First-principles data

Al1 Mo3 in Pm-3n, Zn diffusion via vacancies, on Mo's site, paired with a vacancy of Mo, rich limits set by the pure elements or spontaneous vacancies, ignoring other compounds; optB86b-vdW on r²SCAN geometries (remark: the same calculation in r2SCAN missed its lab check; an upper bound; diffusion in real samples may be far faster); activation energy of diffusion with equilibrium vacancies (Mo-rich): 5.62 eV; activation energy of diffusion with equilibrium vacancies (Al-rich): 5.32 eV
Al1 Os1 in Pm-3m, K diffusion via vacancies, on Al's site, paired with a vacancy of Al, rich limits set by the pure elements or spontaneous vacancies, ignoring other compounds; PBEsol on r²SCAN geometries (remark: the same calculation in r2SCAN missed its lab check; diffusion in real samples may be far faster); activation energy of diffusion with equilibrium vacancies (Os-rich): 4.58 eV; activation energy of diffusion with equilibrium vacancies (Al-rich): 5.28 eV
dimolybdenum carbide in Pbcn, Sc diffusion via vacancies, on Mo's site, paired with a vacancy of Mo, axes a < c < b, rich limits set by the pure elements or spontaneous vacancies, ignoring other compounds; RPBE on r²SCAN geometries (remark: the same calculation in r2SCAN missed its lab check; diffusion in real samples may be far faster); activation energy of diffusion with equilibrium vacancies (Mo-rich): 5.01 eV; activation energy of diffusion with equilibrium vacancies (C-rich): 4.73 eV
ruthenium monosilicide in Pm-3m, Os diffusion via vacancies, starting from Os on Si's site and a vacancy of Si, whose lowest pair has Os moved to Ru's site, rich limits set by the pure elements or spontaneous vacancies, ignoring other compounds; PBEsol on r²SCAN geometries (remark: the same calculation in r2SCAN missed its lab check; may not be converged with the cell's size; diffusion in real samples may be far faster); activation energy of diffusion with equilibrium vacancies (Ru-rich): 1.35 eV; activation energy of diffusion with equilibrium vacancies (Si-rich): 2.27 eV
titanium disilicide in Cmcm, In diffusion via vacancies, on Si's site, paired with a vacancy of Si, axes a < c < b, rich limits set by the pure elements or spontaneous vacancies, ignoring other compounds; optB86b-vdW on r²SCAN geometries (remark: the same calculation in r2SCAN missed its lab check; diffusion in real samples may be far faster); activation energy of diffusion with equilibrium vacancies (Ti-rich): 0.53 eV; activation energy of diffusion with equilibrium vacancies (Si-rich): 1.38 eV
niobium disilicide in P6222, Ni diffusion via vacancies, on Si's site, paired with a vacancy of Si, rich limits set by the pure elements or spontaneous vacancies, ignoring other compounds; RPBE on r²SCAN geometries (remark: the same calculation in r2SCAN missed its lab check; diffusion in real samples may be far faster); activation energy of diffusion with equilibrium vacancies (Nb-rich): 2.22 eV; activation energy of diffusion with equilibrium vacancies (Si-rich): 3.01 eV